Simulation summary

compound, space group, system, functional, remark, result
Sc3Ga5BAl3N12, P31m, -, r²SCAN, -, mean atomic volume 11.3 Å³/atom
monoclinic LiAgCSe3, "Cc, monoclinic", P = 3 GPa, PBEsol, -, longest Li bond length in the first coordination shell 3.021 Å; relative volume change -7.562 %
orthorhombic WMoN2, "Pmm2, orthorhombic", +0.75% strain applied along the [100] axis, vdW-DF-cx, -, mean atomic volume 10.2 Å³/atom
cubic BiTiO3, "Pm-3m, cubic", P = 2 GPa, SevenNet-l3i5 (machine-learned potential), -, mean atomic volume 12.2 Å³/atom
tetragonal hafnium dioxide (HfO2), "P42/nmc, tetragonal", -, LDA, -, elastic stiffness constant C33 383.1 GPa; elastic stiffness constant C44 44.07 GPa
Sb2SeTe2, -, 2D sheet, HSE06@PBE, doubtful, calculated smallest valence-to-conduction band gap at the same k-point 1.325 eV
orthorhombic Ag6ZnSn, "Pmm2, orthorhombic", (100)-plane biaxial strain: +2.4%, PET-OMAD-S (machine-learned potential), -, strain-induced change in total energy 8.371 meV/atom; direction-averaged in-plane stress σip (positive for tension) 3.145 GPa
orthorhombic TaVN2, "Amm2, orthorhombic", -, PBE, -, electronic DOS in a window of about ±0.4 eV centered on the Fermi energy 0.153 states/eV per atom
GeSi3, P-4m2, -, PET-MAD-S 1.6 (machine-learned potential), -, VRH shear modulus G 52.02 GPa; Young's modulus E in the Hill approximation 129.1 GPa; elastic stiffness constant C11 160.2 GPa; elastic stiffness constant C12 31.69 GPa; elastic stiffness constant C13 57.92 GPa; elastic stiffness constant C33 132.6 GPa
SiGe, R-3m, "+1% biaxial strain in the (0001) plane, other dimensions held", PET-MAD-S 1.6 (machine-learned potential), -, frequency of the lowest Γ-point optical mode (negative values denote imaginary frequencies) 81.64 cm^-1
monoclinic Cd3PbS2Se2, "Pm, monoclinic", -, GLLB-SC, -, CBM effective mass 0.21 m₀
rhombohedral LaSbRu2O6, "R32, rhombohedral", -, PBEsol, -, mean atomic volume 11.8 Å³/atom